Calculations on ordered TaTe1.5S0.5 (P-1) with r2SCAN+rVV10 yield an avg. Bader vol. (Ta) of 14.9 Å³, an avg. Bader vol. (Te) of 32.8 Å³ and an avg. Bader vol. (S) of 24.4 Å³.
Calculations on In2AgPt9 (P4/mmm) with r2SCAN yield an avg. Bader vol. (Pt) of 17.0 Å³, an avg. Bader vol. (Ag) of 13.5 Å³ and an avg. Bader vol. (In) of 12.6 Å³.
With r2SCAN, we obtain for Zr3GeB (Cmcm) an avg. Bader vol. (Zr) of 16.0 Å³, an avg. Bader vol. (Ge) of 26.1 Å³ and an avg. Bader vol. (B) of 17.5 Å³.
With r2SCAN, we obtain for Zr5Si2Sb (I4/mcm) an avg. Bader vol. (Zr) of 17.2 Å³, an avg. Bader vol. (Si) of 22.2 Å³ and an avg. Bader vol. (Sb) of 31.3 Å³.
With r2SCAN, we obtain for SnNiBa (Pnma) an avg. Bader vol. (Ba) of 29.7 Å³, an avg. Bader vol. (Ni) of 19.6 Å³ and an avg. Bader vol. (Sn) of 35.8 Å³.
Calculations on Au5Ba (R32) with r2SCAN yield an avg. Bader vol. (Ba) of 23.4 Å³ and an avg. Bader vol. (Au) of 23.3 Å³.
With r2SCAN+rVV10, we obtain for Al2SrTe4 (I4/m) an avg. Bader vol. (Sr) of 24.3 Å³, an avg. Bader vol. (Al) of 8.0 Å³ and an avg. Bader vol. (Te) of 49.5 Å³.
With r2SCAN+rVV10, we obtain for Bi5RhMg2 (Cmcm) an avg. Bader vol. (Mg) of 7.4 Å³, an avg. Bader vol. (Rh) of 25.5 Å³ and an avg. Bader vol. (Bi) of 35.8 Å³.